First-principles data

PET-OMat-S (machine-learned potential) predicts that Fe₃Al₂Ge (No. 164) has a stiffness matrix element C44 of 77.62 GPa, a Poisson's ratio (Hill) of 0.278, a vL (polycrystal) of 6.517 km/s, a transverse wave speed cT in a polycrystalline solid of 3.616 km/s and a Debye temperature from elastic wave velocities of 527.1 K.